Computed values

1. Sn$_9$Si$_7$ (space group P3m1, trigonal), +1.5% equibiaxial strain in (0001): DFT-PBEsol average volume per atom 28.3 Å³/atom
2. U$_2$Ta (space group P6/mmm, hexagonal): MS1 average volume per atom 18.3 Å³/atom
3. Pt2AgAuGa4 (space group Pm), +2% biaxial strain in the (010) plane: DFT-HSE06 average volume per atom 16.9 Å³/atom
4. CoPd$_5$ (space group P-6m2, hexagonal), +0.8% equibiaxial strain in (0001): EAM (force field) average volume per atom 14.4 Å³/atom